When a neutral O interstitial in LiMnO2 in Fddd (32-atom cell) is calculated with WC, the net spin magnetization integrated over the cell is 0.000 μ_B and the largest on-site spin moment is 3.487 μ_B.
We ran GGA-PBEsol on neutral copper in an interstitial position in monoclinic BaLaF5 in C2/c, monoclinic (28 atoms per supercell) and found that its theoretical width of the largest electronic gap close to EF is 1.728 eV and its theoretical highest occupied to lowest unoccupied eigenvalue gap is 0.419 eV.
We ran r²SCAN on selenium replacing tellurium in A15 Nb3Te (12.5% Se doping) and found that its lattice parameter a is 5.253 Å, its ⟨d⟩ from the doped site to its 12 NNs is 2.905 Å and its volumetric strain based on volume per atom is -1.005 %.
When germanium replacing antimony in rhombohedral Sc2AsSb in R-3m, rhombohedral (sublattice concentration 1/7) is calculated with r²SCAN, the energy of substitution is 0.9 eV.
We ran DFT-LDA on a (001)-oriented film of CaSn2Te3 (film thickness ~13 Å, {110}-oriented with respect to the parent cubic axes, S in place of the outermost Te) and found that its IP is 5.2 eV.
When antimony replacing phosphorus (8-fold site) in orthorhombic MgY2Rh4P3 in C222, orthorhombic (sublattice concentration 1/9) is calculated with HSE, the near-Fermi-level density of states (DOS, window half-width ≈ 0.4 eV) is 0.307 states/eV per atom.
We ran SevenNet-l3i5 (machine-learned potential) on a neutral Cr-on-Fe antisite in CrFe2Pt9 in P4/mmm (48-atom cell, from the pure elements) (remark: not the ground state) and found that its ΔEf is 0.0 eV.
We ran r2SCAN+SOC on La3TiPd12 in P4/mmm and found that its near-Fermi-level density of states (DOS, window half-width ≈ 0.4 eV) is 0.272 states/eV per atom.
When monoclinic SrYO(0 0 1) in C2/m, monoclinic (film thickness 7.8 Å) is calculated with HSE, the work function φ is 2.5 eV.
When Cl substituting for Te in PtTe2 in P-3m1 (1 in 18) is calculated with vdW-DF-cx, the near-Fermi-level density of states (DOS, window half-width ≈ 0.4 eV) is 0.409 states/eV per atom.
When trigonal HfSTe in P3m1, trigonal is calculated with TM, the near-Fermi-level density of states (DOS, window half-width ≈ 0.4 eV) is 0.232 states/eV per atom.
We ran GGA-PBEsol on neutral palladium on the copper site in monoclinic LaPd8Cu4 in C2/m, monoclinic (26 atoms per supercell) and found that its near-Fermi-level density of states (DOS, window half-width ≈ 0.4 eV) is 0.877 states/eV per atom.
We ran DFT-LDA on the (110) surface of TaMoNiAl in F-43m (6.5 Å film) and found that its near-Fermi-level density of states (DOS, window half-width ≈ 0.2 eV) is 1.082 states/eV per atom.
When sodium replacing titanium in α-TiAu (sublattice concentration 1/16) is calculated with r²SCAN, the energy of substitution is 2.5 eV.
We ran HSE on wolframite-type magnesium molybdate(1 1 0) in P2/c, monoclinic (film thickness 10.9 Å) and found that its IP is 8.7 eV.
We ran HSE on Sn substituting for P (site 5 of 7) in Ag3P11 in Cm (1 in 22) and found that its energy of substitution is 1.0 eV.